DFT-r2SCAN predicts that ZrTi3O2S2 (space group P3m1, #156) has an E_f of -2.0 eV atom⁻¹.
PET-OMat-S (machine-learned potential) gives Cd3HgS2Se2 (space group R3m, #160) a cell volume per atom of 28 Å³ per atom.
SevenNet-0 (machine-learned potential) predicts that TaZr2TiN2 (space group Amm2, #38) has a cell volume per atom of 15 Å³ per atom.
DFT-PBEsol predicts that Ga3B4P7 (space group I-4m2, #119) (at p = 3 GPa) (remark: without LO-TO splitting) has a highest-frequency Γ mode without LO–TO splitting of 727 cm⁻¹.